First-principles data

Q: What does r2SCAN+rVV10 give for rhombohedral Sn<sub>2</sub>Te<sub>3</sub> in R-3m?
A: The cell volume per atom is 31.7 A^3/atom.

Q: What does r2SCAN+rVV10 give for Ag1 As1 In2 Te2 in I-4m2, #119?
A: The cell volume per atom is 31.6 A^3/atom.

Task: estimate the r2SCAN+rVV10 result for Zr2GaTe in Cmcm.
Answer: cell volume per atom 22.1 A^3/atom

Q: What does DFT-r2SCAN give for a random alloy of InTa0.35Nb0.65O4 in P2/c?
A: The cell volume per atom is 12.1 A^3/atom.

Q: What does r2SCAN+rVV10 give for monoclinic Ge<sub>4</sub>SiS<sub>6</sub> in Cc?
A: The cell volume per atom is 23.7 A^3/atom.

Task: estimate the DFT-r2SCAN result for tetragonal Ti<sub>3</sub>P in P4<sub>2</sub>/n.
Answer: cell volume per atom 15.4 A^3/atom

Task: estimate the DFT-r2SCAN result for V5SiC2 in I4/mcm.
Answer: cell volume per atom 10.6 A^3/atom

Q: What does DFT-r2SCAN give for the random-alloy phase of Sr<sub>x</sub>Ba<sub>1−x</sub>Gd<sub>2</sub>O<sub>4</sub> (x = 0.75) in Pnma?
A: The cell volume per atom is 15.4 A^3/atom.

Q: What does r2SCAN+U give for rhombohedral Mn<sub>3</sub>ZnO<sub>7</sub> in R-3?
A: The cell volume per atom is 10.7 A^3/atom.

Q: What does r2SCAN+rVV10 give for rhombohedral MgCa<sub>3</sub>I<sub>8</sub> in R-3m?
A: The cell volume per atom is 39.0 A^3/atom.

Q: What does DFT-r2SCAN give for a random alloy of Ti5Si1.5Ga1.5 in P63/mcm?
A: The cell volume per atom is 15.9 A^3/atom.

Q: What does r2SCAN+rVV10 give for monoclinic CrGeSe<sub>3</sub> in P2<sub>1</sub>/m?
A: The cell volume per atom is 21.8 A^3/atom.

Q: What does r2SCAN+rVV10 give for NbS<sub>3</sub>-I in P-1?
A: The cell volume per atom is 19.2 A^3/atom.

Q: What does DFT-r2SCAN give for rhombohedral CoBO<sub>3</sub> in R-3c?
A: The cell volume per atom is 7.8 A^3/atom.

Q: What does r2SCAN+rVV10 give for tetragonal In<sub>2</sub>BiSe<sub>4</sub> in P4/nnc?
A: The cell volume per atom is 29.9 A^3/atom.

Q: What does r2SCAN+rVV10 give for rhombohedral ZnNiCa<sub>2</sub> in R3m?
A: The cell volume per atom is 26.3 A^3/atom.